DFT results

We ran DFT-PBEsol on the band of the antisymmetric Hf-O stretch of O bonded to two Hf (one mode per cell) at the reacting site after the step HfCl3* → HfCl2* + Cl* (earlier: HfCl4 dissociates at its bond to Cl) on bare monoclinic HfO2(-111) (1.3 nm² cell) (remark: such values missed their lab check in r2SCAN+rVV10; the product may have lower forms) and found that its harmonic wavenumber is 755 cm-1.
We ran DFT-PBEsol on the band of the rock of CH3 bonded to C (mixed with the rock of CH2 bonded to C and O; the highest in wavenumber of 3 such; one mode per cell) at the reacting site after the step O-H* + SiMe3(OEt) → O-SiMe2(OEt)* + CH4 on α-cristobalite SiO₂(101) surface with 4.9 single silanol groups per nm² (A_cell = 1.6 nm²) (remark: such values missed their lab check in r2SCAN+rVV10; the product may have lower forms) and found that its harmonic wavenumber is 1124 cm-1.
We ran DFT-PBEsol on the band of the Zr-O stretch of OH bonded to two Zr (mixed with the bend of OH bonded to two Zr; one mode per cell) at the reacting site after the step O-H* + MoO2Cl2 → O-MoO2Cl* + HCl on hydroxylated m-ZrO₂(001) (7.5 μ-OH per nm²) (A_cell = 1.1 nm²) (remark: such values missed their lab check in r2SCAN+rVV10; the product may have lower forms; less sure, as it couples to atoms that were held) and found that its harmonic wavenumber is 504 cm-1.
When the (Si_In + V_In) complex in CuAu-type In₀.₅Ga₀.₅As (In and Ga in alternate (001) planes (the real alloy is mostly random), charge -2, Cs symmetry, local vibrational mode: the 3rd highest of 3) is calculated with PBEsol at r2SCAN's lattice, the harmonic wavenumber (64-site cell, one k-point) is 328 cm-1.
When the band of the antisymmetric deformation of CH3 bonded to Si (6 modes per cell) at the reacting site after the step N-H* + SiMe3(NMe2) → N-SiMe3* + HNMe2 on β-Si3N4(10-10) with 4.5 NH2 and 4.5 NH per nm² (1.3 nm² cell) is calculated with DFT-PBEsol (remark: such values missed their lab check in r2SCAN+rVV10; the product may have lower forms), the harmonic wavenumber (intensity-weighted mean) is 1389 cm-1.
When the band of the antisymmetric C-H stretch of CH3 bonded to N (2 modes per cell) at the reacting site before the step NMe2* → MeN=CH2* + H* (earlier: NMe2 is adsorbed alone) on bare Mo(110) (1.1 nm² cell) is calculated with DFT-PBEsol (remark: such values missed their lab check in r2SCAN+rVV10), the harmonic wavenumber (intensity-weighted mean) is 2964 cm-1.
When the (N_Ge + Oᵢ) complex in germanium (Ge) (at the measured lattice, charge 0, C1 symmetry, local vibrational mode: the highest of 4, an asymmetric Ge-O-Ge stretch) is calculated with DFT-r2SCAN (remark: the cell may be too small), the harmonic wavenumber is 837 cm-1, the harmonic wavenumber (64-site cell, one k-point) is 848 cm-1 and the harmonic wavenumber (¹⁸O in place of ¹⁶O at the defect's O) is 794 cm-1.
When the (C_O + Zn_Al) complex in alpha-alumina (charge +2, C1 symmetry, local vibrational mode: the highest of 2) is calculated with RPBE at r2SCAN's lattice (remark: its lab check passed, but had no case like this), the harmonic wavenumber is 1001 cm-1.
We ran rev-vdW-DF2 on the band of the bend of CH bonded to two C and two W (mixed with the bend of CH bonded to two C and three W; the 4th highest in wavenumber of 5 such; one mode per cell) at the reacting site after the step RuCp2 → Ru(C5H5)* + C5H5* on uncovered (110) face of tungsten (A_cell = 1.1 nm²) (remark: such values missed their lab check in r2SCAN+rVV10; the product may have lower forms) and found that its harmonic wavenumber is 778 cm-1.
We ran DFT-PBEsol on the band of the bend of CH bonded to two C and Ru (mixed with the C-C stretch of CH bonded to two C and Ru; the highest in wavenumber of 6 such; 2 modes per cell) at the reacting site after the step RuCp2 → Ru(C5H5)* + C5H5* on uncovered (111) face of aluminum (A_cell = 1.1 nm²) (remark: such values missed their lab check in r2SCAN+rVV10; the product may have lower forms) and found that its harmonic wavenumber (intensity-weighted mean) is 1393 cm-1.
When the (Al_Ga + Nᵢ) complex in gallium nitride (GaN) (charge +1, Cs symmetry, local vibrational mode: the 6th highest of 6, in a phonon gap) is calculated with DFT-r2SCAN (remark: its lab check passed, but had no case like this), the harmonic wavenumber is 392 cm-1.
When the band of the Ru-F stretch of F bonded to Ru and W (mixed with the skeletal bend at W bonded to five F and three Ru; one mode per cell) at the reacting site before the step WF5* → WF4* + F* (earlier: WF6 dissociates at its bond to F) on uncovered (0001) face of ruthenium (A_cell = 1.0 nm²) is calculated with DFT-PBEsol (remark: such values missed their lab check in r2SCAN+rVV10), the harmonic wavenumber is 313 cm-1.
We ran HSE06 at r2SCAN's lattice on Al on In's site next to N on O's site in bixbyite In2O3 in Ia-3 (charge 0, C1 symmetry, local vibrational mode: the highest of 3) (remark: its lab check passed, but had no case like this; may lie within the host's longitudinal optical band) and found that its harmonic wavenumber is 639 cm-1.
When the (B_Si + V_C) complex in 4H-silicon carbide (4H polytype, charge 0, Cs symmetry, local vibrational mode: the highest of 2, mostly of atoms other than the defect's B, in a phonon gap) is calculated with HSE06 at r2SCAN's lattice (remark: its lab check passed, but had no case like this), the harmonic wavenumber is 718 cm-1.
We ran rev-vdW-DF2 on the band of the bend of OH bonded to three La (mixed with the Hf-O stretch of O bonded to Hf and three La; skeletal bend at La bonded to eight O; the 2nd highest in wavenumber of 3 such; one mode per cell) at the reacting site after the step O-HfCl3* + H2O → O-HfCl2(OH)* + HCl (earlier: HfCl4 binds at O-H and loses Cl as HCl) on hydroxylated h-La₂O₃(0001) slab carrying 10.0 OH groups per nm² (A_cell = 1.2 nm²) (remark: such values missed their lab check in r2SCAN+rVV10; one of several forms of this termination; the product may have lower forms; less sure, as it couples to atoms that were held) and found that its harmonic wavenumber is 636 cm-1.
We ran HSE06 at r2SCAN's lattice on the (N_O + Zn_Sn) complex in rutile tin dioxide (charge +3, C1 symmetry, local vibrational mode: the highest of 3) (remark: its lab check passed, but had no case like this) and found that its harmonic wavenumber is 1371 cm-1.
When the (As_Te + P_Te) complex in cadmium telluride (CdTe) (charge +2, C1 symmetry, local vibrational mode: the 4th highest of 5 found about its light atoms, mostly of atoms other than the defect's P) is calculated with DFT-r2SCAN (remark: the defect has a further local mode, which wasn't calculated), the harmonic wavenumber is 205 cm-1.
When the band of the Si-H stretch of SiH bonded to three Si (3 modes per cell) at the reacting site after the step Si-H* + Hf(OMe)4 → Si-Hf(OMe)3* + MeOH on Si(100)-(2×1) with the dangling bond of each dimer atom saturated by H (A_cell = 1.2 nm²) is calculated with rev-vdW-DF2 (remark: the product may have lower forms), the harmonic wavenumber (intensity-weighted mean) is 2057 cm-1.
When the (Li_Zn + Si_Zn) complex in zinc oxide (ZnO) (charge +1, Cs symmetry, local vibrational mode: the highest of 8 found about its light atoms, mainly a stretch of O-Si) is calculated with DFT-r2SCAN (remark: its lab check passed, but had no case like this; further local modes may be missing), the harmonic wavenumber is 872 cm-1, the harmonic wavenumber (³⁰Si in place of ²⁸Si at the defect's Si) is 859 cm-1 and the harmonic wavenumber (¹⁸O in place of ¹⁶O at an O 1.64 Å from the defect's Si) is 850 cm-1.
We ran rev-vdW-DF2 on the band of the C-H stretch of CH bonded to two C and Ru (the higher in wavenumber of 2 such; 7 modes per cell) at the reacting site after the step Ru(EtCp)2 → C14H17Ru* + H* (Ru(EtCp)2 dissociates at a C-H bond of an ethyl's CH3) on Ir(111) with 0.25 ML of O in fcc hollows, (2×2) (A_cell = 1.0 nm²) (remark: such values missed their lab check in r2SCAN+rVV10; the product may have lower forms) and found that its harmonic wavenumber (intensity-weighted mean) is 3136 cm-1.
We ran r2SCAN+rVV10 on the band of the bend of OH bonded to Ga (one mode per cell) at the reacting site before the step O-SnMe3* + H2O → O-SnMe2(OH)* + CH4 (earlier: SnMe4 binds at O-H and loses Me as CH4) on amorphous InGaZnO₄ surface with 6.9 OH groups per nm² (A_cell = 1.2 nm²) (remark: such values missed their lab check in r2SCAN+rVV10; one small patch, and a learned potential made the glass) and found that its harmonic wavenumber is 820 cm-1.
When the band of the antisymmetric C-H stretch of CH3 bonded to Si (6 modes per cell) at the reacting site after the step O-H* + SiMe3(NMe2) → O-SiMe3* + HNMe2 on Si₀.₅Ge₀.₅(100) bearing OH at the Si end and H at the Ge end of each dimer, zigzagging along the dimer row (A_cell = 1.2 nm²) is calculated with r2SCAN+rVV10 (remark: one random arrangement of the alloy; the product may have lower forms), the harmonic wavenumber (intensity-weighted mean) is 3092 cm-1, the anharmonic wavenumber (Morse estimate) is 2964 cm-1 and the harmonic wavenumber with D in place of H is 2287 cm-1.
When the band of the bend of SiH bonded to three Si (2 modes per cell) at the reacting site after the step AsH3(g) → AsH2* + H* (at the two atoms of one dimer (bare Si and bare Si)) on clean Si₀.₇₅Ge₀.₂₅(001) (2 × 1) (A_cell = 2.4 nm²) is calculated with DFT-PBEsol (remark: the product may have lower forms), the harmonic wavenumber (intensity-weighted mean) is 589 cm-1.
We ran DFT-PBEsol on the band of the antisymmetric C-H stretch of CH3 bonded to three Rh (2 modes per cell) at the reacting site after the step InMe3 → InMe2* + Me* on uncovered (111) face of rhodium (A_cell = 1.0 nm²) (remark: such values missed their lab check in r2SCAN+rVV10; the product may have lower forms) and found that its harmonic wavenumber (intensity-weighted mean) is 2682 cm-1.